Calculated properties

TaN (space group P-62m), dissolved Al, rich limits set by the pure elements or spontaneous vacancies, ignoring other compounds
functional: RPBE on r2SCAN geometries
remark: not checked against measurements; may not be converged with the cell's size; this route is in doubt
equilibrium activation energy of diffusion as an interstitial, from its most stable site (Ta-rich): 8.31 eV
equilibrium activation energy of diffusion as an interstitial, from its most stable site (N-rich): 10.28 eV

MoN (space group Pnma), dissolved Rh, rich limits set by the pure elements or spontaneous vacancies, ignoring other compounds
functional: optB86b-vdW on r2SCAN geometries
remark: not checked against measurements; the perfect host can distort, which makes this less sure; this route is in doubt
equilibrium activation energy of diffusion as an interstitial, from its most stable site (Mo-rich): 6.75 eV
equilibrium activation energy of diffusion as an interstitial, from its most stable site (N-rich): 7.82 eV

W (space group Pm-3n), dissolved Zn
functional: optB86b-vdW on r2SCAN geometries
remark: the same calculation in r2SCAN missed its lab check
equilibrium activation energy of diffusion as an interstitial, from its most stable site: 5.86 eV

MoC (space group P-6m2), dissolved Zn, chemical potentials bounded by the elemental phases or spontaneous vacancy formation, competing compounds not considered
functional: RPBE on r2SCAN geometries
remark: not checked against measurements
equilibrium activation energy of diffusion as an interstitial, from its most stable site (Mo-rich): 4.48 eV
equilibrium activation energy of diffusion as an interstitial, from its most stable site (C-rich): 4.85 eV

IrSi (space group Pnma), dissolved Ni, chemical potentials bounded by the elemental phases or spontaneous vacancy formation, competing compounds not considered
functional: PBEsol on r2SCAN geometries
remark: not checked against measurements
equilibrium activation energy of diffusion as an interstitial, from its most stable site (Ir-rich): 2.50 eV
equilibrium activation energy of diffusion as an interstitial, from its most stable site (Si-rich): 3.96 eV

IrO2 (space group P42/mnm), dissolved Cr, rich limits set by the pure elements or spontaneous vacancies, ignoring other compounds
functional: optB86b-vdW on r2SCAN geometries
remark: not checked against measurements
equilibrium activation energy of diffusion as an interstitial, from its most stable site (Ir-rich): 4.82 eV
equilibrium activation energy of diffusion as an interstitial, from its most stable site (O-rich): 7.65 eV

Nb4N3 (space group I4/mmm), dissolved Ta, chemical potentials bounded by the elemental phases or spontaneous vacancy formation, competing compounds not considered
functional: optB86b-vdW on r2SCAN geometries
remark: not checked against measurements
equilibrium activation energy of diffusion as an interstitial, from its most stable site (Nb-rich): 8.45 eV
equilibrium activation energy of diffusion as an interstitial, from its most stable site (N-rich): 10.46 eV

ZrC (space group Fm-3m), dissolved Os, chemical potentials bounded by the elemental phases or spontaneous vacancy formation, competing compounds not considered
functional: DFT-r2SCAN
remark: not checked against measurements
equilibrium activation energy of diffusion as an interstitial, from its most stable site (Zr-rich): 5.68 eV
equilibrium activation energy of diffusion as an interstitial, from its most stable site (C-rich): 6.82 eV

Pd2Si (space group P-62m), dissolved Os, chemical potentials bounded by the elemental phases or spontaneous vacancy formation, competing compounds not considered
functional: optB86b-vdW on r2SCAN geometries
remark: not checked against measurements; this route is in doubt
equilibrium activation energy of diffusion as an interstitial, from its most stable site (Pd-rich): 2.60 eV
equilibrium activation energy of diffusion as an interstitial, from its most stable site (Si-rich): 3.61 eV